Calculated properties

rVV10 run on HfSn2S6 (No. 148), at 1 GPa finished: lowest optical phonon at the zone centre (negative if imaginary) = 12.82 cm⁻¹
r2SCAN meta-GGA run on BaAg2As2 (I4/mmm), on the lattice of BaAg2Si2 finished: lowest optical phonon at the zone centre (negative if imaginary) = -60.87 cm⁻¹
HSE06 hybrid DFT run on ordered MgSe0.25Te0.75 (No. 160) finished: calculated band gap = 2.81 eV
r2SCAN meta-GGA run on MgCdSn2P2As2 (P1), +3% uniaxial strain along [100] (remark: without LO-TO splitting) finished: top optical phonon = 346 cm-1
HSE06 hybrid DFT run on Ba3HfSnPbO9 (No. 156), on the lattice of Ba3HfTiSnO9 finished: calculated band gap = 3.83 eV
rSCAN run on Nb2C (P-3m1), -3.6% uniaxial strain along [0001] finished: density of states within about 0.2 eV of the Fermi level = 0.442 states/eV per atom, mean Fermi velocity = 3.349 10⁵ m/s, energy relative to the unstrained cell = 23.85 meV/atom, uniaxial stress, positive in tension = -14.84 GPa
G0W0+BSE run on TlAsF6 (No. 148), +3% biaxial strain in the (11-20) plane, other dimensions held finished: binding energy of the lowest direct exciton = 2.833 eV, energy of the lowest bright exciton = 7.081 eV, refractive index at 589 nm with excitons = 1.556
GGA-PBEsol run on TiHfWC3 (Imm2) finished: lowest optical phonon at the zone centre (negative if imaginary) = 132.2 cm⁻¹
GGA-PBEsol run on Ag2HgGeSSe3 (No. 8) (remark: doubtful: the gap is so narrow that the bands may be crossed or inverted) finished: calculated band gap = 0.03 eV
optB88-vdW run on Mg2TaN3 (No. 15) finished: mean electron mass = 0.63 m_e
HSE06 hybrid DFT run on In2Ga2P3Sb (No. 35) finished: energy of formation = -0.29 eV/atom
HSE06 hybrid DFT run on rock-salt CaO (No. 225), -2% biaxial strain in the (111) plane finished: calculated smallest direct gap = 5.612 eV; vs lab value: unstrained CaO (NaCl structure, Fm-3m): smallest direct gap = 6.88 eV (2 K, at X)